Calculated properties

4H-CSi (P6_3mc), Mg–vacancy defect pair (Mg(Si)–V(C)), 4H polytype, charge +1, spin 1/2, on the hexagonal site of Si and the quasi-cubic site of C, about C1 symmetry, nucleus: C with 4 Si at 1.88 to 1.89 Å, 2.91 Å from the atom with the most spin, the 2nd highest in isotropic coupling's size of 3 such / PBEsol on HSE06 geometries / carbon-13 contact hyperfine coupling 8.14 MHz / axial component b of the carbon-13 hyperfine tensor (A∥ = a + 2b) 4.75 MHz / site spin magnetisation (Voronoi-cell integration) 0.044 electrons
cubic C (Fd-3m), O–vacancy pair (O(C)–V(C)), charge 0, spin 1, about C3v symmetry, nucleus: C with 4 C at 1.49 to 1.55 Å, 1.49 Å from the atom with the most spin, mean of 3 alike / HSE / carbon-13 contact hyperfine coupling -10.0 MHz / axial component b of the carbon-13 hyperfine tensor (A∥ = a + 2b) 0.63 MHz / site spin magnetisation (Voronoi-cell integration) -0.007 electrons / l = 0 projected spin population in the atom's PAW sphere -0.003 electrons / atomic p spin population ρp (PAW sphere) -0.013 electrons
β-N4Si3, C–C defect pair (C(N)–C(Si)), charge +2, spin 1/2, on the N site with 3 Si at a mean 1.73 Å, about Cs symmetry, nucleus: C with 2 N at 1.36 Å and 1 C at 1.47 Å, part of the defect, 1.47 Å from the atom with the most spin / DD-PBE0 on HSE06 geometries / carbon-13 contact hyperfine coupling -34.4 MHz / axial component b of the carbon-13 hyperfine tensor (A∥ = a + 2b) -1.63 MHz / site spin magnetisation (Voronoi-cell integration) -0.001 electrons
zinc-blende Si0.5Ge0.5, interstitial C atom (C(i)), an ordered alloy, charge -1, spin 1/2, about Cs symmetry, nucleus: C with 2 Si at 1.78 Å and 1 Ge at 1.88 Å, part of the defect, 1.88 Å from the atom with the most spin / HSE (remark: rough, as it's sensitive to the k-mesh) / carbon-13 contact hyperfine coupling 2.72 MHz / axial component b of the carbon-13 hyperfine tensor (A∥ = a + 2b) 2.44 MHz